When molybdenum at a Σ3 (112)[1-10] symmetrical tilt grain boundary in face-centered cubic copper (1.6 solute atoms per nm²) is calculated with r2SCAN meta-GGA (remark: this method missed its lab check), the segregation energy from its most stable site in bulk Cu (negative if bound) (most stable site) is -0.22 eV. We ran DFT (PBEsol) on S diffusion along the coincidence interface of Cu(111) with C-terminated 3C-SiC(-1-1-1) (matched at 13:9 surface cells, rotated by 13.9°, SiC strained by -1.4% and -1.4%) (remark: the same calculation in r2SCAN missed its lab check; an idealized interface) and found that its segregation energy from its most stable site in bulk Cu (negative if bound) is -0.97 eV.